Sr2TaMoO6 (I4/m) was studied in r2SCAN+rVV10, where its formation energy equals -3.04 eV/atom.

Mn3Co4Al (Im-3m) was studied in r²SCAN, where its formation energy equals -0.23 eV/atom.